Computed values

1. hexagonal B<sub>6</sub>ErTi<sub>2</sub> (space group No. 191): PBE K<sub>0</sub> 222 GPa
2. monoclinic Na<sub>2</sub>O<sub>3</sub>Ti (space group No. 15): HSE06 calculated smallest direct gap 5.33 eV, calculated density 2.94 g/cm³; vs measured: Na2O3Ti (phase not stated): density 3.19 g/cm³